Simulation summary

formula & symmetry & case & theory & remark & result & experiment \\
\hline
Ge$_3$SiC & Cm & (010)-oriented surface, film thickness 5.5 Å & DFT-PBEsol & - & electron affinity 4.26 eV & - \\
Co$_2$Pd$_2$Ni$_5$ & C2/m & (100)-oriented surface, film thickness 15.4 Å & MACE-MPA-0 (machine-learned potential) & - & E$_{surf}$ 2.68 J m⁻² & - \\
Ga$_3$AlNAs$_3$ & Pm & neutral Al-on-Ga antisite defect (site 3 of 3), relative to the pure elements, supercell of 32 atoms & r²SCAN+D4 & doubtful: it includes the strain energy of another functional's geometry & ΔE$_f$ -0.70 eV & - \\
HgZnSe$_2$ & Cm & (010)-oriented surface, film thickness 8.3 Å & DFT-PBEsol & - & E$_{surf}$ 0.27 J m⁻² & - \\
AgCu$_2$GaS$_4$ & I-42m & As-on-S substitution, 1 out of 16 & hybrid DFT (HSE06) & - & density of states N(E) averaged over approximately E$_F$ ± 0.4 eV 0.450 states/eV per atom & - \\
Fr3CuAg2Sb2 & C2/m & - & hybrid DFT (HSE06) & doubtful: the cell and its end members may not have kept one structure & enthalpy of mixing ΔH$_{mix}$ from the R-3m end members Fr$_3$Ag$_3$Sb$_2$ and Fr$_3$Cu$_3$Sb$_2$ 0.206 meV atom⁻¹ & - \\
Fe$_5$Pt$_3$Pd$_2$ & P4/mmm & - & hybrid DFT (HSE06) & - & computed band gap 0.00 eV & - \\
Ir$_2$Al$_8$Ge & C2/m & (010)-oriented surface, film thickness 21.4 Å & SCAN+rVV10 & - & computed band gap 0.00 eV & - \\
orthorhombic gadolinium fluoride & - & (010)-oriented surface, film thickness 10.4 Å & DFT-PBEsol & - & largest local magnetic moment (spin contribution) 6.897 μB & - \\
Cu3Ge & P63/mmc & (10-11) surface, 12.2 Å film & r²SCAN+rVV10 & - & work function φ 4.57 eV & Cu3Ge (Pmmn): work function 4.47 eV (epitaxial film on sapphire, average value, Kelvin probe force microscopy) \\
Co$_2$Si$_3$ & P-3m1 & (0001)-oriented surface, film thickness 4.6 Å & DFT-PBEsol & doubtful: a missing or small moment may come from starting with too little spin, or none & E$_{surf}$ 1.69 J m⁻² & - \\
Hf2MnCo3 & P63/mmc & Ti substituting for Hf, 1 in 12 & DFT-PBEsol & not the ground state & density of states N(E) averaged over approximately E$_F$ ± 0.4 eV 1.196 states/eV per atom; near-E$_F$ spin polarization 1.03 %; cell spin magnetic moment 2.094 μB; largest local magnetic moment (spin contribution) 0.545 μB & - \\